Calculated properties

Within RPBE//rev-vdW-DF2, CH2 on Cp-precovered Ir(111) (1.9 Cp/nm²) (1.61 nm² of surface per periodic cell) (remark: the same calculation in rev-vdW-DF2 missed its lab check on clean surfaces; an adsorbed state may be short-lived; the layer has a lower arrangement that the search missed; the clean surface's cell may differ in width) is found to have a change in adsorption energy relative to the clean surface (positive = weaker binding) of 0.17 eV.